First-principles data

| Compound | System | experiment | Theory | Calculated bandgap energy [eV] |
|---|---|---|---|---|
| (001)-oriented rock-salt MgO surface | 12.6 Å slab | bulk MgO (Fm-3m): band gap 7.6 eV | PBE+D2 | 3.69 |